CrOBr, two-dimensional crystal, +1.5% biaxial strain in its plane by PBEsol → net moment 1.00 μB per atom
B20 MnSi, +0.8% uniaxial strain along [111] by r2SCAN (remark: doubtful: the run may have ended in a false, metastable or unconverged electronic or spin state) → net moment 0.95 μB per atom [experimental value: unstrained MnSi (B20, P213): saturation moment per atom 0.2 μB (spontaneous moment per Mn; helimagnetic in zero field)]
EuSi6 (space group Cmcm, No. 63) by LDA → net moment 0.99 μB per atom
MnZnPI (space group P3m1, No. 156) by PBEsol (remark: not the ground state) → net moment 1.22 μB per atom